r²SCAN predicts that orthorhombic Ba$_3$Ga$_2$GeSn (space group Imm2) has a number of electrons in occupied 4p states per Ge atom of 3.6 and a centroid of the occupied Ge 4p PDOS (E$_F$ = 0) of -1.72 eV.

r²SCAN predicts that La3Mg3Ir2Au (space group P-62m) has a number of electrons in occupied 5d states per La atom of 2.5, a centroid of the occupied La 5d PDOS (E$_F$ = 0) of -2.33 eV, a number of electrons in occupied 4f states per La atom of 0.2, a centroid of the occupied La 4f PDOS (E$_F$ = 0) of -1.79 eV, a number of electrons in occupied 5d states per Ir atom of 8.2 and a centroid of the occupied Ir 5d PDOS (E$_F$ = 0) of -2.35 eV.